Computed values

* 2H-MoS2 [P63/mmc], Bi substituting for S, under +3.6% of biaxial strain in the (0001) plane, 1 in 16: SCAN (remark: doubtful: it includes the strain energy of another functional's geometry) substitution energy 2.51 eV
* (1 1 0)-oriented Ca3BN3 surface [P4/mmm], thickness t = 10.1 Å: HSE06@PBE electron affinity 1.79 eV